InGaZnO4 in a low-density amorphous state at 4.75 g/cm³, O atom (bonded to 2 In and 1 Zn; 3.49 Å from the defect) at interstitial H (charge -1; as H on metal; nearest metals Ga at 1.7 Å, Zn at 1.8 Å, Ga at 3.1 Å, In at 3.4 Å and In at 3.5 Å) by r²SCAN (remark: such values missed their lab check; a learned potential made the glass; usually not the lowest form at this charge) → oxygen-17 quadrupolar coupling C_Q 4.23 MHz, η_Q 0.42